Q: What does PBEsol give for CoPd4Zn (P4/mmm) (at 6 GPa)?
A: The magnetic moment is 0.45 μB/atom.